First-principles data

We ran MS2 on orthorhombic TaTiO4 (Cmmm, orthorhombic) and found that its net spin moment is 0.12 Bohr magnetons per atom.
When Ag4ClI3 (P3m1) (+1% uniaxial strain along [11-20]) is calculated with PBE+D3(BJ), the unit cell dimension a is 4.390 Å, the unit-cell edge length c is 13.97 Å, the mass density is 5.987 g/cm^3, the mean nearest-neighbor separation is 2.781 Å, the min. Cl–1NN distance is 2.630 Å and the largest Cl–ligand distance in the first coordination shell is 2.703 Å.
When AlB2-type hafnium diboride (P6/mmm, hexagonal) (+2.4% (0001) biaxial strain) is calculated with DFT-PBEsol, the theoretical bandgap is 0.00 eV. Measurements on unstrained HfB2 (P6/mmm) find a band gap of 0 eV (a metal, no gap).
We ran DFT-PBEsol on MgCdS2 (R3m) (+2% biaxial strain in the (0001) plane) and found that its lowest zone-centre optic mode frequency (negative when imaginary) is 61.45 cm^-1.
When tetragonal PdRuMn6N2 (P4/mmm, tetragonal) is calculated with DFT-r2SCAN (remark: doubtful: it includes the strain energy of another functional's geometry), the heat of formation is -0.29 eV atom⁻¹.
When monoclinic PbGe5 (P21, monoclinic) (+1% (001) biaxial strain) is calculated with DFT-PBEsol (remark: doubtful), the E(ε) − E(0) is 1.248 meV per atom.
We ran DFT-r2SCAN on orthorhombic Ga4S3Te3 (Immm, orthorhombic) and found that its unit cell dimension a is 3.832 Å, its length of lattice vector b is 5.587 Å, its unit-cell edge length c is 20.84 Å, its mass density is 5.643 g/cm^3, its mean nearest-neighbor separation is 2.629 Å and its min. S–1NN distance is 2.408 Å.
We ran DFT-PBE on monoclinic SnNiIn3 (Cm, monoclinic) and found that its electronic density of states near the Fermi level (within about 0.2 eV) is 0.518 states/eV per atom.